Calculations on carbon in an interstitial position (C_i) in diamond-cubic germanium [Fd-3m, cubic] (at the measured lattice, charge +1, spin 1/2, about C2v symmetry, nucleus: Ge with 4 Ge at 2.43 to 2.45 Å, 3.44 Å from the atom with the most spin, mean of 4 alike) with PBEsol on HSE06 geometries (remark: the isotropic part lacks core polarization) yield a ⁷³Ge isotropic HF parameter a of -11.8 MHz and a ⁷³Ge anisotropic hf coupling A_aniso (A∥ = A_iso + 2A_aniso) of -1.55 MHz.